Crystal	Space group	Case	Method	Result
zirconium aluminum antimonide (Zr5AlSb3)	#193	(10-10)-oriented surface	BEEF-vdW, on RPBE's structures	BEEF-vdW hydrogen adsorption energy E_ads -0.95 eV
LiZrPd6 intermetallic	#123	(201)-oriented surface	BEEF-vdW, on RPBE's structures	BEEF-vdW hydrogen adsorption energy E_ads -0.46 eV; BEEF-vdW sulfur adsorption energy E_ads -1.66 eV; hydrogen adsorption energy minus sulfur adsorption energy with the BEEF-vdW functional 1.20 eV
W2B	I4/mcm	(001) surface	BEEF-vdW, on RPBE's structures	BEEF-vdW hydrogen adsorption energy E_ads -0.71 eV
hafnium silicide (Hf3Si2)	#127	(211)-oriented surface	BEEF-vdW, on RPBE's structures	BEEF-vdW hydrogen adsorption energy E_ads -1.10 eV
aluminum ruthenium oxide (AlRu2O6)	#150	(10-10)-oriented surface	BEEF-vdW, on RPBE's structures	BEEF-vdW hydrogen adsorption energy E_ads -1.29 eV; BEEF-vdW sulfur adsorption energy E_ads -0.15 eV; hydrogen adsorption energy minus sulfur adsorption energy with the BEEF-vdW functional -1.14 eV
Hf2ReAg	Fm-3m	(110) surface, slab: large	BEEF-vdW, on RPBE's structures	BEEF-vdW hydrogen adsorption energy E_ads -0.82 eV; E_ads of OH (BEEF-vdW) -2.18 eV; BEEF-vdW adsorption energy of H relative to that of OH 1.36 eV
C54 TiSi2	Fddd	(111) surface, slab: large	BEEF-vdW, on RPBE's structures	BEEF-vdW hydrogen adsorption energy E_ads -0.14 eV; E_ads of OH (BEEF-vdW) -0.66 eV; BEEF-vdW adsorption energy of H relative to that of OH 0.52 eV
TiPt8 intermetallic	#139	(301)-oriented surface	BEEF-vdW, on RPBE's structures	BEEF-vdW hydrogen adsorption energy E_ads -0.32 eV; BEEF-vdW sulfur adsorption energy E_ads -1.69 eV; hydrogen adsorption energy minus sulfur adsorption energy with the BEEF-vdW functional 1.38 eV
Zr8C4N3 (20-1)	#12	-	BEEF-vdW, on RPBE's structures	BEEF-vdW hydrogen adsorption energy E_ads -0.76 eV
TcSi	P213	(110) surface	BEEF-vdW, on RPBE's structures	BEEF-vdW hydrogen adsorption energy E_ads -0.32 eV; E_ads of CO (BEEF-vdW) -1.67 eV; BEEF-vdW adsorption energy of H relative to that of CO 1.35 eV
praseodymium aluminum silicide (Pr4Al3Si)	#25	(001)-oriented surface	BEEF-vdW, on RPBE's structures	BEEF-vdW hydrogen adsorption energy E_ads -0.36 eV; BEEF-vdW sulfur adsorption energy E_ads -3.09 eV; hydrogen adsorption energy minus sulfur adsorption energy with the BEEF-vdW functional 2.72 eV
Ta6Ga5	P63/mmc	(10-11) surface	BEEF-vdW, on RPBE's structures	BEEF-vdW hydrogen adsorption energy E_ads -0.91 eV
full-Heusler FeCo2Ge (110)	-	-	BEEF-vdW, on RPBE's structures	BEEF-vdW hydrogen adsorption energy E_ads -0.50 eV; E_ads of CH3 (BEEF-vdW) 0.54 eV; BEEF-vdW adsorption energy of H relative to that of CH3 -1.04 eV
V3CP (130)	#63	-	BEEF-vdW, on RPBE's structures	BEEF-vdW hydrogen adsorption energy E_ads -0.61 eV
hafnium zirconium oxide (Hf3ZrO)	#8	(001)-oriented surface	BEEF-vdW, on RPBE's structures	BEEF-vdW hydrogen adsorption energy E_ads -1.15 eV
AuCu3-type Pd3La (111)	-	slab: large	BEEF-vdW, on RPBE's structures	BEEF-vdW hydrogen adsorption energy E_ads -0.44 eV; BEEF-vdW sulfur adsorption energy E_ads -1.92 eV; hydrogen adsorption energy minus sulfur adsorption energy with the BEEF-vdW functional 1.48 eV